Computed values

At the transition-state theory on optB88-vdW//r2SCAN+rVV10 level, the reaction Mn(iPr-amd)2 → Mn(iPr-amd)* + iPr-amd* (Mn(iPr-amd)2 = bis(N,N'-diisopropylacetamidinato)manganese) at a full inhibitor layer of aniline (bound by aniline → C6H6N* + ½ H2; 4.5 per nm²), less one molecule per cell, on bare TiN(100) (1.78 nm² cell, gas at 10 Pa) (remark: not checked against measurements; a surface atom is drawn up, over an unknown barrier; from a constrained structure, not a true saddle; the top may be a constrained point on the way into the layer; with estimated vibrations) shows a log10 of the forward rate constant from the adsorbed state (s⁻¹) at 250 °C of -33.8.
At the transition-state theory on rev-vdW-DF2//r2SCAN+rVV10 level, the reaction O-[C3H9Si]* + ZnEt2 → O-ZnEt* + [C3H9Si]Et (ZnEt2 = diethylzinc) at a full inhibitor layer of (dimethylamino)trimethylsilane (bound by SiMe3(NMe2) + H* → SiC3H9* + C2H7N; 2.5 per nm²), less one molecule per cell, on amorphous HfO2 with 6.7 OH per nm² (1.19 nm² cell, gas at 10 Pa) (remark: not checked against measurements; one patch of a glass that a learned potential made; with estimated vibrations) shows a log10 of the forward rate constant from the adsorbed state (s⁻¹) at 250 °C of -7.8.
At the transition-state theory on optB88-vdW//r2SCAN+rVV10 level, the reaction MoOCl4 → MoOCl4* (with its Mo=O added across a bond of the surface's Si, which opens) on α-cristobalite SiO2(101) with 4.9 Cl per nm² (1.63 nm² cell, gas at 10 Pa) (remark: r2SCAN+rVV10 missed its lab check on sticking probabilities; with estimated vibrations) shows a log10 of the forward rate constant from the adsorbed state (s⁻¹) at 250 °C of -9.6.
At the transition-state theory on optB88-vdW//r2SCAN+rVV10 level, the reaction [C6H6N]* + Si2Cl6 → Cl* + [C6H6N]Si(SiCl3)Cl2 at a full inhibitor layer of aniline (bound by aniline → C6H6N* + ½ H2; 5.4 per nm²), less one molecule per cell, on bare Cu(111) surface (1.48 nm² supercell, gas pressure 10 Pa) (remark: not checked against measurements; a higher saddle may lie on the way; a lower path may exist; from a constrained structure, not a true saddle; the top may be a constrained point on the way into the layer; with estimated vibrations) shows a log10 of the forward rate constant from the adsorbed state (s⁻¹) at 400 °C of -6.5.
At the transition-state theory on ωB97M-V//r2SCAN+rVV10 level, the reaction O-H* + Si(nPr)(OMe)3 → O-Si(nPr)(OMe)2* + MeOH (Si(nPr)(OMe)3 = trimethoxy(propyl)silane) on OH-terminated amorphous TiO2 (4.1 OH nm⁻²) (1.46 nm² supercell, gas pressure 10 Pa) (remark: r2SCAN+rVV10 missed its lab check on sticking probabilities; one patch of a glass that a learned potential made; the saddle covers only part of the step; the saddle may be that of another motion) shows a log10 of the forward rate constant from the adsorbed state (s⁻¹) at 250 °C of 7.0 and a log10 of the probability of reaction per gas-surface collision at 250 °C of -0.8.
According to transition-state theory on rev-vdW-DF2//r2SCAN+rVV10, the reaction Mo(NtBu)2(NMe2)* + H2 → MoH(NtBu)(NHtBu)(NMe2)* on amorphous MoO3 with 4.1 OH per nm² (a model of molybdenum's native oxide), carrying the product of O-H* + Mo(NtBu)2(NMe2)2 → O-Mo(NtBu)2(NMe2)* + HNMe2 (1.46 nm² supercell, gas pressure 10 Pa) (remark: not checked against measurements; from a constrained structure, not a true saddle; one patch of a glass that a learned potential made; with estimated vibrations) has a log10 of the forward rate constant from the adsorbed state (s⁻¹) at 250 °C of 0.0.
According to transition-state theory on rev-vdW-DF2//r2SCAN+rVV10, the reaction MoCl5 → MoCl4* + Cl* (opening one of the surface's Si-Ge bonds) on Si0.5Ge0.5(100), with OH on each dimer's Si and H on its Ge, on alternate sides of the row (1.22 nm² cell, gas at 10 Pa) (remark: this method missed its lab check on sticking probabilities; one random arrangement of the alloy; with estimated vibrations) has a log10 of the forward rate constant from the adsorbed state (s⁻¹) at 250 °C of 2.3.
At the transition-state theory on optB88-vdW//r2SCAN+rVV10 level, the reaction [C6H6N]* + GaCl3 → Cl* + [C6H6N]GaCl2 at a full inhibitor layer of aniline (bound by aniline + OH* → C6H6N* + H2O; 4.5 per nm²), less one molecule per cell, on OH-terminated amorphous Al2O3 (7.2 OH nm⁻²) (1.11 nm² supercell, gas pressure 10 Pa) (remark: not checked against measurements; from a constrained structure, not a true saddle; one patch of a glass that a learned potential made; the slab has a lower form; with estimated vibrations) shows a log10 of the forward rate constant from the adsorbed state (s⁻¹) at 250 °C of 3.9.
At the transition-state theory on ωB97M-V//r2SCAN+rVV10 level, the reaction Ru(dmbd)(CO)3 → RuC9H10O3* (in which the surface's Si-N bond parts; Ru(dmbd)(CO)3 = tricarbonyl(2,3-dimethylbutadiene)ruthenium) on a-Si3N4 surface at coverages of 4.3 nm⁻² for F and 4.3 nm⁻² for NH (1.16 nm² supercell, gas pressure 10 Pa) (remark: r2SCAN+rVV10 missed its lab check on sticking probabilities; its edge-sharing tetrahedra may be unusually reactive; one patch of a glass that a learned potential made; the slab has a lower form; with estimated vibrations) shows a log10 of the forward rate constant from the adsorbed state (s⁻¹) at 250 °C of -10.7.
At the transition-state theory on optB88-vdW//r2SCAN+rVV10 level, the reaction Ru(C5H5)* + H2 → RuH(C5H5)* + H* (with that H on an atom that held the fragment) on amorphous WO3 with 4.1 OH per nm² (a model of tungsten's native oxide), carrying the product of O-H* + RuCp2 → O-Ru(C5H5)* + CpH (1.46 nm² supercell, gas pressure 10 Pa) (remark: not checked against measurements; one patch of a glass that a learned potential made; the path was followed in a higher electronic state; the precursor's own reaction is doubtful) shows a log10 of the forward rate constant from the adsorbed state (s⁻¹) at 250 °C of -2.1.
At the transition-state theory on optB88-vdW//r2SCAN+rVV10 level, the reaction [C4H9S]* + Mo(MeCp)(CO)2(NO) → MeCp* + [C4H9S]Mo(CO)2(NO) (Mo(MeCp)(CO)2(NO) = dicarbonyl(methylcyclopentadienyl)(nitrosyl)molybdenum) at a full inhibitor layer of butanethiol (bound by BuSH → C4H9S* + ½ H2; 6.1 per nm²) on bare W(110) surface (1.48 nm² supercell, gas pressure 10 Pa) (remark: not checked against measurements; a structure isn't fully relaxed; an inhibitor lifts off the surface, over an unknown barrier; from a constrained structure, not a true saddle; includes a rearrangement of the surface; other bonds change too; the top may be a constrained point on the way into the layer; with estimated vibrations) shows a log10 of the forward rate constant from the adsorbed state (s⁻¹) at 250 °C of -41.8.
At the transition-state theory on rev-vdW-DF2//r2SCAN+rVV10 level, the reaction [C6H5S]* + Ru(tmm)(CO)3 → [C6H5S]Ru(tmm)(CO)2* + CO (Ru(tmm)(CO)3 = tricarbonyl(trimethylenemethane)ruthenium) at a full inhibitor layer of benzenethiol (bound by PhSH → C6H5S* + ½ H2; 1.9 per nm²) on bare Ru(0001) surface (1.57 nm² supercell, gas pressure 10 Pa) (remark: not checked against measurements; from a constrained structure, not a true saddle; with estimated vibrations) shows a log10 of the forward rate constant from the adsorbed state (s⁻¹) at 250 °C of 2.3.
At the transition-state theory on optB88-vdW//r2SCAN+rVV10 level, the reaction Ru(tmm)(CO)3 → Ru(tmm)(CO)2* + CO (Ru(tmm)(CO)3 = tricarbonyl(trimethylenemethane)ruthenium) on hydroxyl-covered hexagonal La2O3(0001) (OH coverage 10.0 nm⁻²) (1.20 nm² supercell, gas pressure 10 Pa) (remark: r2SCAN+rVV10 missed its lab check on sticking probabilities; a lower path may exist; includes a rearrangement of the surface; other bonds change too; the slab has a lower form; the surface has many forms, and lower ones may exist; with estimated vibrations) shows a log10 of the forward rate constant from the adsorbed state (s⁻¹) at 250 °C of -1.8.
According to transition-state theory on rev-vdW-DF2//r2SCAN+rVV10, the reaction O-H* + HfCpCl3 → O-Hf(C5H5)Cl2* + HCl (HfCpCl3 = trichloro(cyclopentadienyl)hafnium) on model ruthenium native oxide, disordered RuO2 on Ru(0001), OH density 3.8 per nm² (1.57 nm² supercell, gas pressure 10 Pa) (remark: this method missed its lab check on sticking probabilities; a higher saddle may lie on the way; a structure isn't fully relaxed; includes a change of the surface's moments; its electronic state is in doubt; one patch of a glass that a learned potential made; other bonds change too; with estimated vibrations) has a log10 of the forward rate constant from the adsorbed state (s⁻¹) at 250 °C of 1.1.
At the transition-state theory on rev-vdW-DF2//r2SCAN+rVV10 level, the reaction Hf(NMe2)4 → C8H23HfN4* + H* (by C-H scission; Hf(NMe2)4 = tetrakis(dimethylamido)hafnium) at a full inhibitor layer of aniline (bound by aniline → C6H6N* + H*; 4.5 per nm²), less one molecule per cell, on pristine C54-TiSi2(001) (1.57 nm² supercell, gas pressure 10 Pa) (remark: not checked against measurements; other bonds change too; the inhibitors move aside, over an unknown barrier; the slab has a lower form; with estimated vibrations) shows a log10 of the forward rate constant from the adsorbed state (s⁻¹) at 250 °C of -9.8.
At the transition-state theory on rev-vdW-DF2//r2SCAN+rVV10 level, the reaction RuCpEt(CO)2 → Ru(C5H5)Et(CO)* + CO (RuCpEt(CO)2 = dicarbonyl(cyclopentadienyl)(ethyl)ruthenium) on wurtzite CoO(0001) with 5.7 bridging OH per nm² (a model of cobalt's native oxide) (1.40 nm² cell, gas at 10 Pa) (remark: this method missed its lab check on sticking probabilities; a higher saddle may lie on the way; this method nearly closes the oxide's gap; with estimated vibrations) shows a log10 of the forward rate constant from the adsorbed state (s⁻¹) at 250 °C of -2.5.